Simulation summary

| formula | case | theory | length of the new Ge-O bond in the product [Å] | length of the new Ge-H bond in the product [Å] |
|---|---|---|---|---|
| Ge(111), with one H on each top Ge atom | etch step (*Ge)3GeBr + H2O(g) → (*Ge)2GeBr(OH) + *GeH (H2O breaking the Ge-Ge back bond), 1.25 nm² cell | r2SCAN+rVV10 | 1.81 | 1.56 |